{"compound": "NpRh2Ge2 (100)", "space_group": "I4/mmm", "system": "4.0 Å slab", "method": "GGA-PBEsol", "workfunction [eV]": 4.13}
{"compound": "Y2Pt2Bi (100)", "space_group": "P4/mbm", "system": "7.9 Å slab", "method": "r²SCAN", "workfunction [eV]": 3.43}
{"compound": "NbW2Mo (110)", "space_group": "Fm-3m", "system": "11.2 Å slab", "method": "SOGGA", "workfunction [eV]": 4.62}
{"compound": "Ti3TaIn2 (11-20)", "space_group": "P-3m1", "system": "9.3 Å slab", "method": "r²SCAN", "workfunction [eV]": 4.55}
{"compound": "CoNi3Cu3 (11-20)", "space_group": "R3m", "system": "4.9 Å slab", "method": "r²SCAN", "workfunction [eV]": 4.37}
{"compound": "Co5GaAl4 (110)", "space_group": "P4/mmm", "system": "4.0 Å slab", "method": "GGA-PBEsol", "workfunction [eV]": 4.73}
{"compound": "GeSeTe", "space_group": "P3m1", "system": "atomically thin sheet, 3 monolayers", "method": "HSE06+D3(BJ)", "remark": "doubtful", "workfunction [eV]": 5.27}
{"compound": "Mg3RhCu2", "space_group": "P-3m1", "system": "(10-10) surface, 15.2 Å film", "method": "BEEF-vdW", "workfunction [eV]": 3.96}
{"compound": "RhAl3 (11-20)", "space_group": "P63/mmc", "system": "4.3 Å slab", "method": "HSE06", "workfunction [eV]": 4.70}
{"compound": "Cu8Ge (100)", "space_group": "I4/mmm", "system": "11.4 Å slab", "method": "HSE06", "workfunction [eV]": 4.25}
{"compound": "Zr4ZnGaC2 (11-20)", "space_group": "P-6m2", "system": "8.2 Å slab", "method": "r2SCAN+SOC", "workfunction [eV]": 2.94}
{"compound": "WRhNi6", "space_group": "I4/mmm", "system": "(100) surface, 3.6 Å film", "method": "r²SCAN", "remark": "doubtful", "workfunction [eV]": 4.87}
{"compound": "HfTi2Al2 (100)", "space_group": "P4/mbm", "system": "14.7 Å slab", "method": "r²SCAN", "workfunction [eV]": 3.93}
{"compound": "Ti2NiAs", "space_group": "P21/m", "system": "(010) surface, 7.1 Å film", "method": "GGA-PBEsol", "workfunction [eV]": 3.87}
{"compound": "Pt3Cu (11-20)", "space_group": "R-3m", "system": "8.2 Å slab", "method": "HSE06", "workfunction [eV]": 5.10}
{"compound": "NbVMo3", "space_group": "Cmcm", "system": "(110) surface, 8.5 Å film", "method": "SG4", "workfunction [eV]": 4.16}